{"compound": "SiI2N(C(CH3)(NCH3))(CH3)* → SiIN(C(CH3)(NCH3))(CH3)* + I* on the Co/Si-terminated CoSi(100) surface", "method": "harmonic transition-state theory on rev-vdW-DF2", "remark": "this method missed its lab check on barriers; an adsorbate has partly split; close to its periodic image, so may depend on the cell's size; the saddle has no imaginary mode on a rigid slab", "log10 of the backward rate constant in s⁻¹ (300 °C, per site at unit coverages)": 9.3}
{"compound": "*HCOOH → *CHOH + *O on Rh(111) predosed with chlorine to 6.0 atoms nm⁻²", "system": "1.01 nm² cell", "method": "harmonic transition-state theory on RPBE//rev-vdW-DF2", "log10 of the backward rate constant in s⁻¹ (300 °C, per site at unit coverages)": 5.3, "log10 of the reaction probability per collision from the gas (300 °C, if the layer doesn't block it)": -21.5}
{"compound": "TiSi(210) surface reaction SiHI2* → SiHI* + I* (Si-terminated slab, cell edges b < c < a)", "method": "harmonic transition-state theory on optB88-vdW//rev-vdW-DF2", "remark": "the same calculation in rev-vdW-DF2 missed its lab check on barriers; the path may not begin at the reactant's pose", "log10 of the backward rate constant in s⁻¹ (300 °C, per site at unit coverages)": 11.7}
{"compound": "bond-breaking step that turns adsorbed AlH2 into adsorbed AlH plus hydrogen adatom on Al/Co-terminated CoAl(110)", "method": "harmonic transition-state theory on rev-vdW-DF2", "remark": "this method missed its lab check on barriers", "log10 of the backward rate constant in s⁻¹ (300 °C, per site at unit coverages)": 11.9}